Calculated properties

r2SCAN+DMFT at 600 K with a fixed double counting, paramagnetic run on Pb4Pd4VZr3 (P-43m), double counting: fixed, bands: r2scan, kelvin: 600 finished: energy gap from paramagnetic DMFT = 0.0 eV, largest long-lived local moment along one axis in paramagnetic DMFT = 1.84 μ_B, largest DMFT instantaneous local moment m_inst along the spin quantisation axis = 2.57 μ_B
r2SCAN+DMFT at 600 K with a fixed double counting, paramagnetic run on Ti6NiNa2N9 (C2/m), double counting: fixed, bands: r2scan, kelvin: 600 finished: energy gap from paramagnetic DMFT = 0.0 eV, largest long-lived local moment along one axis in paramagnetic DMFT = 0.55 μ_B, largest DMFT instantaneous local moment m_inst along the spin quantisation axis = 1.33 μ_B
r2SCAN+DMFT at 600 K with a fixed double counting, paramagnetic run on VTi4O5 (C2/m), double counting: fixed, bands: r2scan, kelvin: 600 finished: energy gap from paramagnetic DMFT = 0.0 eV, largest long-lived local moment along one axis in paramagnetic DMFT = 0.92 μ_B, largest DMFT instantaneous local moment m_inst along the spin quantisation axis = 1.90 μ_B
PBEsol+DMFT at 1200 K with a fixed double counting, paramagnetic run on Fe10YGe2 (Immm), double counting: fixed, kelvin: 1200 finished: energy gap from paramagnetic DMFT = 0.0 eV, correlation-induced mass enhancement calculated with DMFT = 2.60, DMFT-calculated electronic heat capacity coefficient per f.u. = 186.2 mJ/(mol K²), largest long-lived local moment along one axis in paramagnetic DMFT = 1.90 μ_B, largest DMFT instantaneous local moment m_inst along the spin quantisation axis = 2.37 μ_B
PBEsol+DMFT at 600 K with U = 4.2 eV and a fixed double counting, paramagnetic run on Pd5V (I41/amd), u: 4.2, double counting: fixed, bands: pbesol, kelvin: 600 finished: energy gap from paramagnetic DMFT = 0.0 eV, correlation-induced mass enhancement calculated with DMFT = 1.59, DMFT-calculated electronic heat capacity coefficient per f.u. = 27.2 mJ/(mol K²), largest long-lived local moment along one axis in paramagnetic DMFT = 1.02 μ_B, largest DMFT instantaneous local moment m_inst along the spin quantisation axis = 2.13 μ_B
r2SCAN+DMFT at 600 K with a fixed double counting, paramagnetic run on Nb4Mn6ZnAl (P-3m1), double counting: fixed, bands: r2scan, kelvin: 600 finished: energy gap from paramagnetic DMFT = 0.0 eV, largest long-lived local moment along one axis in paramagnetic DMFT = 0.94 μ_B, largest DMFT instantaneous local moment m_inst along the spin quantisation axis = 2.23 μ_B
r2SCAN+DMFT at 600 K with a fixed double counting, paramagnetic run on VTi7Sr8N16 (P4mm), double counting: fixed, bands: r2scan, kelvin: 600 finished: energy gap from paramagnetic DMFT = 0.0 eV
PBEsol+DMFT at 600 K with a fixed double counting, paramagnetic run on Ga4PdCr6 (P4/mmm), double counting: fixed, bands: pbesol, kelvin: 600 finished: energy gap from paramagnetic DMFT = 0.0 eV, correlation-induced mass enhancement calculated with DMFT = 1.95, DMFT-calculated electronic heat capacity coefficient per f.u. = 74.9 mJ/(mol K²), largest long-lived local moment along one axis in paramagnetic DMFT = 0.96 μ_B, largest DMFT instantaneous local moment m_inst along the spin quantisation axis = 2.34 μ_B
PBEsol+DMFT at 600 K with J = 0.76 eV and a fixed double counting, paramagnetic run on Al8Fe4La (P1), j: 0.76, double counting: fixed, kelvin: 600 finished: energy gap from paramagnetic DMFT = 0.0 eV, largest long-lived local moment along one axis in paramagnetic DMFT = 1.78 μ_B, largest DMFT instantaneous local moment m_inst along the spin quantisation axis = 2.31 μ_B
r2SCAN+DMFT at 600 K with U = 7.3 eV, J = 0.88 eV and a fixed double counting, paramagnetic run on CoMnP2 (Pmn21), u: 7.3, j: 0.88, double counting: fixed, bands: r2scan, kelvin: 600 finished: energy gap from paramagnetic DMFT = 0.0 eV, largest long-lived local moment along one axis in paramagnetic DMFT = 0.62 μ_B, largest DMFT instantaneous local moment m_inst along the spin quantisation axis = 2.00 μ_B
PBEsol+DMFT at 600 K with a fixed double counting, paramagnetic run on Ga2Mn9Ti6Si (P6322), double counting: fixed, bands: pbesol, kelvin: 600 finished: energy gap from paramagnetic DMFT = 0.0 eV, correlation-induced mass enhancement calculated with DMFT = 1.45, DMFT-calculated electronic heat capacity coefficient per f.u. = 51.4 mJ/(mol K²), largest long-lived local moment along one axis in paramagnetic DMFT = 0.47 μ_B, largest DMFT instantaneous local moment m_inst along the spin quantisation axis = 2.02 μ_B
r2SCAN+DMFT at 600 K with a fixed double counting, paramagnetic run on Fe6BeSi (P-6m2), double counting: fixed, bands: r2scan, kelvin: 600 finished: energy gap from paramagnetic DMFT = 0.0 eV, largest long-lived local moment along one axis in paramagnetic DMFT = 1.15 μ_B, largest DMFT instantaneous local moment m_inst along the spin quantisation axis = 2.04 μ_B
PBEsol+DMFT at 600 K with a fixed double counting, paramagnetic run on Al4Mn3Si2 (C2) finished: energy gap from paramagnetic DMFT = 0.0 eV, correlation-induced mass enhancement calculated with DMFT = 1.73, DMFT-calculated electronic heat capacity coefficient per f.u. = 52.9 mJ/(mol K²), largest DMFT instantaneous local moment m_inst along the spin quantisation axis = 2.11 μ_B, largest long-lived local moment along one axis in paramagnetic DMFT = 0.91 μ_B
PBEsol+DMFT at 600 K with a fixed double counting, paramagnetic run on Fe3C4H6S3 (C2/m), double counting: fixed, bands: pbesol, kelvin: 600 finished: energy gap from paramagnetic DMFT = 0.0 eV, correlation-induced mass enhancement calculated with DMFT = 2.19, DMFT-calculated electronic heat capacity coefficient per f.u. = 23.2 mJ/(mol K²), largest long-lived local moment along one axis in paramagnetic DMFT = 1.08 μ_B, largest DMFT instantaneous local moment m_inst along the spin quantisation axis = 2.21 μ_B
r2SCAN+DMFT at 600 K with a fixed double counting, paramagnetic run on TiFeAl (I4mm) finished: energy gap from paramagnetic DMFT = 0.0 eV, correlation-induced mass enhancement calculated with DMFT = 1.50, DMFT-calculated electronic heat capacity coefficient per f.u. = 22.4 mJ/(mol K²), largest DMFT instantaneous local moment m_inst along the spin quantisation axis = 1.72 μ_B, largest long-lived local moment along one axis in paramagnetic DMFT = 0.50 μ_B
PBEsol+DMFT at 600 K with a fixed double counting, paramagnetic run on RuFe3Lu2 (P63/mmc), double counting: fixed, kelvin: 600 finished: energy gap from paramagnetic DMFT = 0.0 eV, correlation-induced mass enhancement calculated with DMFT = 2.80, DMFT-calculated electronic heat capacity coefficient per f.u. = 96.2 mJ/(mol K²), largest long-lived local moment along one axis in paramagnetic DMFT = 1.40 μ_B, largest DMFT instantaneous local moment m_inst along the spin quantisation axis = 2.21 μ_B